Calculated properties

radium gold tin sulfide RaAu2SnS4 (No. 50); r²SCAN; shear modulus: 12 GPa; Young's modulus: 32 GPa
aluminum tin antimonide AlSn3Sb3 (No. 156); r2SCAN+rVV10; calculated band gap: 0.00 eV
manganese vanadium iodide Mn2VI6 (No. 58); r2SCAN+U+rVV10; density: 5.18 g/cm³; energy above competing phases: 68 meV/atom
lanthanum scandium germanide La3Sc7Ge8 (No. 2), no spin; r²SCAN; calculated band gap: 0.00 eV
Lu3O4 (P-1); r²SCAN; formation energy: -3.63 eV/atom
titanium arsenide Ti3As4 (No. 12); r2SCAN+rVV10; volume: 17.4 Å³/atom
BaCo2NbN3 (P21/m); HSE06 (remark: the magnetic order is undecided); net magnetic moment: 0.58 μB/atom
CaAg4MgO4 (C2221); r²SCAN; volume: 15.7 Å³/atom
chromium silicide Cr4Si3 (No. 148), no spin; r²SCAN; volume: 11.7 Å³/atom
bismuth indium telluride BiInTe2 (No. 166); rev-vdW-DF2; volume: 33.6 Å³/atom
Cr2GeC MAX phase (P63/mmc), (10-10) surface; r²SCAN; surface energy: 1.60 J/m2
AgSbTe (No. 156); r2SCAN+rVV10; volume: 28.9 Å³/atom
L1₁-ordered PtCu; r²SCAN; volume: 13.6 Å³/atom
Ba3Sc2P4 (Pnnm); r²SCAN; volume: 31.7 Å³/atom
Ba-Cu-In-Bi compound Ba4CuInBi4 (No. 33); r²SCAN; net magnetic moment: 0.00 μB/atom
ScSiTe3 (No. 148); r2SCAN+rVV10; shear modulus: 18 GPa; Young's modulus: 43 GPa